Computed values

Fe2KCsS4 (No. 36) | r2SCAN meta-GGA | formation energy from the elements: -1.06 eV/atom
ScMn2SbO6 (No. 14) | r2SCAN+rVV10 | maximal altermagnetic spin-splitting energy: 0.09 eV | average altermagnetic spin splitting: 0.017 eV | stabilization energy of the best altermagnetic state over the best non-altermagnetic state: 4.2 meV per magnetic atom
ScKRb2F6 (No. 87) | r2SCAN meta-GGA | density: 3.38 g/cm³ | E_compound − E_competing phases: -14 meV atom⁻¹ | energy of cohesion: 4.73 eV/atom
Ti2Co4CdSn (R-3m) | DFT (PBEsol) | maximum on-site magnetic moment: 0.76 Bohr magnetons | spontaneous magnetization: 0.23 T | abs(P(EF)): 76 % | energetic preference for ferromagnetism over the lowest-lying alternative ordering: 12 meV per magnetic atom
RbCoF4 (P4/mbm) | r2SCAN+U | formation energy from the elements: -2.52 eV/atom
OsGd2O7 (No. 4) | r2SCAN meta-GGA | cell volume per atom: 15.2 Å³/atom
ZnCN2 (No. 8) | r2SCAN+D4 | net spin moment: 0.00 μB/atom
Ta9Si4B (No. 69) | r2SCAN meta-GGA | formation energy from the elements: -0.64 eV/atom